Computed values

Compound  Space group  Case  Method  Computed band gap [eV]  experiment
In3Al3P2As4  P3m1, No. 156  -  r²SCANh  1.51  -
Y2W  I4/mmm, No. 139  pressurized to 2 GPa  HSE06  0.00  -
Al6C3N2  R-3m, No. 166  pressurized to 3 GPa  HSE06  0.28  -
MnB  Cmcm, No. 63  -  vdW-DF2  0.00  MnB (Pnma): band gap = 0 eV (a metal, no gap)
Co2PdSiO4  Fmm2  -  HSE06  1.12  -
Cu3TaS3Te  R3m, No. 160  uniaxial [1-100] strain of +2%  HSE06  2.50  -
Y3PtZn2  P-3m1  -  TASK  0.00  -
CdZnGeSe4  I-4, No. 82  ε_biax = -1.5% in the (001) plane  PBEsol+D3  0.89  -
Cs3K2AuBi2  R-3m, No. 166  +1.8% shear, axes [0001] and [11-20]  HSE06  0.97  -
CdZnGe2As4  I-4, No. 82  uniaxial [001] strain of -0.8%  r²SCAN  0.29  -
IrCo3Ni  Imm2, No. 44  -  HLE17  0.00  -
yavapaiite-type SrGeP2O8  C2/m, No. 12  (001)-plane biaxial strain: +2.4%, cell clamped out of plane  DD-r²SCANH  8.07  -
ScGaAlN3  P3m1, No. 156  +5.4% shear, axes [0001] and [11-20]  GW (G0W0 from PBE)  2.37  -
cubic perovskite SrNbO3  -  (111)-plane biaxial strain: +1.6%, cell clamped out of plane  PBEsol+DMFT  0.00  -
Hf2VC2N  Imm2, No. 44  cell parameters taken from Hf2NbC2N  HSE06  0.00  -
HgCl2  R-3m, No. 166  -  LDA  1.79  HgCl2 (Pnma): band gap = 4.4 eV